With r²SCAN + harmonic transition-state theory, we obtain for V_O near the interface of m-HfO$_{2}$ (001) over amorphous SiO$_{2}$ (6.0 Å into the amorphous SiO2 from interface 1, total charge +1, reaction: Si-H-Si → Si-Si + H on a nearby anion) (remark: one path at one site in one model; only H's modes are counted; no tunnelling; not checked against measurements) a kinetic isotope effect on the forward rate, hydrogen over deuterium (at 125 °C) of 2.2, a kinetic isotope effect on the forward rate, hydrogen over deuterium (at 400 °C) of 1.7, a kinetic isotope effect on the reverse rate, hydrogen over deuterium (at 125 °C) of 4.0 and a kinetic isotope effect on the reverse rate, hydrogen over deuterium (at 400 °C) of 2.4.
Calculations on a $\mathrm{Sn_{Te}}$ center in cubic ZnTe with DD-RSH-CAM (remark: spin-orbit coupling matters here, and is left out; a charge may not be stable) yield a transition level above valence band (+2/+1) of 0.15 eV and a transition level below conduction band (+2/+1) of 2.65 eV.
With HISS, we obtain for a $\mathrm{C_{i}}$ center in β-Si$_{3}$N$_{4}$ (net spin moment: 2 μB for charge 0, 1 μB for charge -1) (remark: other motions may carry the capture; such barriers missed their lab check, and real ones can be far lower) a Marcus capture barrier (electron capture at charge 0) of 0.68 eV.
With r²SCAN-D4/SMD//B3LYP-D4 with no outer waters and a literature proton hydration energy, we obtain for the reaction [Cu(C$_{5}$H$_{7}$O$_{2}$)(H$_{2}$O)](aq) ⇌ [Cu(C$_{5}$H$_{7}$O$_{2}$)(OH)]⁻(aq) + H⁺(aq) (ligand, in any protonation state: acetylacetonate) (remark: the same calculation in ωB97M-V/SMD missed its lab check; the method's mean absolute error on like measurements is 4.0 log units) a pKa at 25 °C of 11.0.
Calculations on O in place of one Si atom in the top plane of the Ni/Si-terminated NiSi(111) surface (axes b < a < c, O relaxes off the site) with r²SCAN+rVV10 on rescaled rev-vdW-DF2 geometries (remark: the same calculation in rev-vdW-DF2 missed its lab check on pure metals; reference state: a whole plane shifted sideways, so it may depend on the slab's size) yield a segregation energy (from the like site 4.9 Å deep, negative if this site is favored) of -2.69 eV.
With LAK on r²SCAN geometries, we obtain for a Zn atom (bonded to 4 O at 1.92 to 2.06 Å) in amorphous oxide of Ga and Zn in the atomic ratio 1:5 (defect-free quenched configuration #1) (remark: such values missed their lab check; a learned potential made the glass) a quadrupole coupling C_Q of ⁶⁷Zn of 23.9 MHz.
Calculations on an O vacancy with added N near the interface of orthorhombic Hf0.5Zr0.5O2(100) on amorphous SiO2 (offset 0.3 Å from interface no. 1 toward the interior of the orthorhombic Hf$_{0.5}$Zr$_{0.5}$O$_{2}$) with hybrid DFT (HSE06) (remark: one site in one model; the passivant doesn't stay bonded at the defect; includes a wider rearrangement of the stack; not checked against measurements) yield a binding energy (positive if bound) relative to a free N atom (Fermi level at the VBM of orthorhombic Hf0.5Zr0.5O2) of 5.61 eV.
Calculations on a $\mathrm{Zn_{Ga}}$-$\mathrm{Ga_{Zn}}$ pair in InGaZnO$_{4}$ (P2/m, no. 10) (Ga and Zn ordered in rows, charge 0, atom: Zn with 5 O at 1.97 to 2.44 Å, part of the defect) with HSE06 ΔSCF on r²SCAN geometries (remark: such values missed their lab check, which had only other elements) yield a core-level Zn 2p binding-energy shift (relative to the perfect crystal) of -0.05 eV.
With r²SCAN+rVV10, we obtain for MeOH adsorbed on bare Si0.5Ge0.5(100), with buckled dimers (p(2×2)) (associative (non-dissociative) adsorption at 0.82 nm⁻²) (remark: one random arrangement of the alloy) a deformation energy of the surface of 0.17 eV, a deformation energy of the adsorbate of 0.05 eV, an interaction energy of the deformed adsorbate and surface of -1.40 eV, a nonlocal dispersion term of the adsorption energy of -0.20 eV, a zero-point energy change on adsorption of 0.07 eV and a highest harmonic wavenumber of the adsorbate of 3564 cm-1.
Calculations on gaseous ZnH(OH) (name: hydrido(hydroxo)zinc) with binary-encounter-Bethe (BEB) theory on Hartree-Fock orbitals with an ωB97M-V threshold (remark: not checked against measurements) yield a total electron-impact ionization cross section at 100 eV of 5.11 Å², a total electron-impact ionization cross section at 200 eV of 4.49 Å², a total electron-impact ionization cross section at 500 eV of 3.00 Å² and a total electron-impact ionization cross section at 1000 eV of 1.96 Å².
Calculations on the reaction [C4H7O]* + Ru(tmm)(CO)3 → [C4H7O]Ru(tmm)(CO)2* + CO (Ru(tmm)(CO)3 = tricarbonyl(trimethylenemethane)ruthenium) at a full inhibitor layer of butanal (bound by butanal → C4H7O* + ½ H2; 4.0 per nm²) on bare tungsten(110) (slab cell with a surface area of 1.48 nm²) with r²SCAN+rVV10 (remark: not checked against measurements; from a constrained structure, not a true saddle) yield a transition-state energy (relative to the separated reactants) of 2.71 eV and an activation barrier (from the adsorbed state) of 3.15 eV.
Calculations on the reaction Ga(PEt3)* + 3 F* → Ga vacancy + GaF3(PEt3)(g) at a top Ga atom (originally bonded to 3 F and 2 O) on surface-fluorinated β-Ga$_{2}$O$_{3}$(010), 11.6 F nm⁻² (A = 1.37 nm² per surface cell) with ωB97M-V//r²SCAN+rVV10 (remark: not checked against measurements; the surface is metastable, as it has a lower form) yield a desorption energy of the etch product of 5.62 eV.
With DFT (r2SCAN), we obtain for Cr diffusion along the Σ5 (310)[001] symmetric tilt grain boundary in fcc Au (remark: this method missed its lab check; may depend on the cell's width; metastable, as the host can rebuild around the defect) an energy of the Cr interstitial or interstitialcy above the most stable state of Cr there of 0.67 eV.
Calculations on the gas-phase reaction Rh(CH2CHCHCH2)Cp → Rh(CH2CHCHCH2) + Cp with RPBE//PBE0-D3(BJ) (remark: not checked against measurements) yield a reaction enthalpy at 298 K of 365.0 kJ/mol.
Calculations on water-induced Si–F bond scission in the SiH(SiH$_{3}$)$_{2}$–F cluster model of post-halogen-etch Si in aqueous media (associative pathway in pure water, 3 extra explicit H2O) with B3LYP-D4/C-PCM (remark: this method missed its lab check) yield a Gibbs energy rise at 25 °C (between the two points that set ωB97M-V's barrier) of 71.9 kJ/mol.
Calculations on the gas-phase dissociative electron attachment e⁻ + CNMe → CN + CH3⁻ (parent molecule: methyl isocyanide) with CCSD(T)//ωB97X-D3(BJ) (remark: not checked against measurements) yield a thermochemical threshold energy at 0 K of 4.11 eV.
With PBEsol ΔSCF on r²SCAN+rVV10 geometries, we obtain for a C atom (bonded to 3 H and In; one of 3 alike) of intact adsorbed InMe3 on pristine p(2×2)-reconstructed Si(100) with buckled dimers (0.85 nm⁻² coverage) (remark: its lab check passed, but had no case like this; at best metastable, as a reacted form is lower) a core-level C 1s binding energy (from the vacuum level of the adsorbate-free surface, calibrated to one measured line) of 287.39 eV.
With one-shot HSE06 on r²SCAN+rVV10 orbitals and geometries, we obtain for an unsupported (211) nanosheet comprising 5 cationic layers of antipolar Pbca-Hf$_{0.5}$Zr$_{0.5}$O$_{2}$ (indexed with a = 10.0 Å, b = 5.2 Å, c = 5.1 Å, alternating Hf/Zr layers, coverage of 4 H$_{2}$O per 90 Å² surface cell on each side) (remark: the same calculation in r2SCAN+rVV10 missed its lab check) a surface energy (mean of both faces, relative to the crystal and free H2O at 0 K) of 0.36 J/m2 and an energy change from the bare film (per H2O taken up, negative if favorable) of -1.169 eV.
Calculations on the band of the O-H stretch of hydrogen-bonded OH bonded to Mo (one mode per cell) at the reacting site after the step O-MoCl4* + H2O → O-MoCl3(OH)* + HCl (earlier: MoCl5 binds at O-H and loses Cl as HCl) on α-cristobalite SiO2(101) with 4.9 single silanols per nm² (1.6 nm² cell) with rev-vdW-DF2 (remark: such values missed their lab check in r2SCAN+rVV10; the product may have lower forms) yield a harmonic wavenumber of 2953 cm-1.
Calculations on the reaction SiClF* → SiF* + Cl* on Co/Si-terminated CoSi(100) with RPBE//rev-vdW-DF2 (remark: not checked against measurements) yield a reaction energy (each species adsorbed separately) of 0.12 eV.
Calculations on a $\mathrm{La_{Hf}}$ center in baddeleyite-type HfO$_{2}$ (charge +2, spin 3/2, about C1 symmetry, nucleus: O with 1 O at 2.09 Å and 4 Hf at 2.20 to 2.45 Å, 7.0 Å from the atom with the most spin) with hybrid DFT (HSE06) (remark: a lower, rearranged state exists) yield a principal ¹⁷O hyperfine value (smallest in size) of -0.18 MHz, a principal ¹⁷O hyperfine value (middle in size) of -0.49 MHz, a principal ¹⁷O hyperfine value (largest in size) of -74.3 MHz and a core-polarization part of the isotropic ¹⁷O hyperfine coupling of 21.1 MHz.
Calculations on the abstraction NiCl$_{2}$(g) + CH$_{3}$(g) → NiCl(g) + CH$_{3}$Cl(g) with r²SCAN-D4//ωB97X-D3(BJ) (remark: the same calculation in ωB97M-V missed its lab check on transition metals' reaction enthalpies) yield a reaction enthalpy at 298 K of 66.5 kJ/mol.
With DFT (r2SCAN), we obtain for InP (F-43m) (under a constant hydrostatic pressure of 4 GPa, in shear on (111) along [11-2], other stresses relaxed, stress and strain counted from the hydrostatic state) a strain enthalpy (at 1.4% shear strain) of 0.4 meV/atom, a strain enthalpy (at 3.5% shear strain) of 2.3 meV/atom, a strain enthalpy (at 7% shear strain) of 8.9 meV/atom, a strain enthalpy (at 10.5% shear strain) of 19.2 meV/atom, a strain enthalpy (at 14% shear strain) of 32.5 meV/atom and a strain enthalpy (at 17.5% shear strain) of 48.5 meV/atom.
With HSE06 + Boltzmann transport with a constant mean free path, we obtain for Sc$_{2}$Au$_{2}$Sn (P4/mbm, no. 127) (r2SCAN-relaxed structure) (remark: the same calculation in r2SCAN missed its lab check; so anisotropic that a polycrystal's value can lie far from the mean) an apparent carrier density from the size of the mean Hall coefficient at 295 K of 2.73 ×10²² cm⁻³ and a Hall mobility at 295 K per nm of mean free path of 1.20 cm²/(V s).
Calculations on gaseous InMe3(PMe3) (name: trimethyl(trimethylphosphine)indium) with binary-encounter-Bethe (BEB) theory on Hartree-Fock orbitals with an ωB97M-V threshold (remark: not checked against measurements) yield an electron-impact ionization rate coefficient (Maxwellian electrons, kT = 2 eV) of 1e-15 m³/s, an electron-impact ionization rate coefficient (Maxwellian electrons, kT = 3 eV) of 6.7e-15 m³/s, an electron-impact ionization rate coefficient (Maxwellian electrons, kT = 5 eV) of 3.8e-14 m³/s and an electron-impact ionization rate coefficient (Maxwellian electrons, kT = 10 eV) of 1.9e-13 m³/s.
Calculations on Si dangling bond back-bonded to one Ge, one O and one Si near the interface of HfO$_{2}$/SiO$_{2}$ on Si$_{0.75}$Ge$_{0.25}$(001) pseudomorphically strained to Si (0.6 Å into the Si0.75Ge0.25 from interface 1, the upper (001) face of Si0.75Ge0.25 against SiO2, total charge 0, reaction: Si-H + HF → Si-F + H2) with r²SCAN+rVV10 (remark: one path at one site in one model; not checked against measurements) yield a forward barrier of 0.76 eV, a reverse barrier of 2.36 eV and a reaction energy (final less initial state) of -1.61 eV.
With DFT (r2SCAN), we obtain for an In atom (bonded to 5 O at 2.06 to 2.24 Å) in amorphous indium gallium zinc oxide with an atomic ratio of In:Ga:Zn = 10:1:1 (defect-free quenched configuration #3) (remark: such values missed their lab check, which had only other elements; a learned potential made the glass) a quadrupole coupling C_Q of ¹¹⁵In of -253 MHz and a field-gradient asymmetry η of 0.76.
With HSE06-D3(BJ)//r²SCAN+rVV10, we obtain for the reaction Zn* + 2 Cl* + 2 PMe3(g) → Zn vacancy + ZnCl2(PMe3)2(g) at a top Zn atom (originally bonded to 4 Cl) on (100) crystal face of the δ form of ZnCl$_{2}$ (A = 1.82 nm² per surface cell) (remark: not checked against measurements) an overall reaction energy per atom removed of 0.43 eV.
Calculations on the homogeneous gas-phase silylation step SiH$_{3}$N(CH$_{3}$)$_{2}$ + SiHCl$_{3}$ → CH$_{3}$N(CH$_{3}$)SiH$_{2}$SiCl$_{3}$ + H$_{2}$ with ωB97X-D3(BJ) yield an activation entropy at 298 K and 1 bar (from separated reactants, singlet path) of -177.0 J/(mol K) and a zero-point contribution to the activation enthalpy (from separated reactants, singlet path) of -0.4 kJ/mol.
With scalar-relativistic CCSD(T), we obtain for an isolated pair of neutral Ni and Rb atoms (lowest electronic state found, relative to the separate atoms) (remark: not checked against measurements) an interaction energy (1.4 Å apart) of 15.33 eV, an interaction energy (1.5 Å apart) of 9.234 eV, an interaction energy (1.6 Å apart) of 5.589 eV, an interaction energy (2.2 Å apart) of -0.109 eV and an interaction energy (2.4 Å apart) of -0.728 eV.
Calculations on t-phase HfO$_{2}$ (space group P42/nmc) with 3.12 cation% Te (fully relaxed, single Hf$_{31}$TeO$_{64}$ SQS) with DFT-LDA (remark: not checked against measurements) yield a shortest edge of the pseudocubic cell of 5.013 Å, a middle edge of the pseudocubic cell of 5.013 Å and a longest edge of the pseudocubic cell of 5.110 Å.
With ωB97X-D3(BJ), we obtain for the BBr$_{2}$ + HBr abstraction channel of the gas-phase H + BBr$_{3}$ reaction a H-Br distance (new bond in the second product) of 1.42 Å and a H-Br Mayer bond order (new bond in the second product) of 0.99.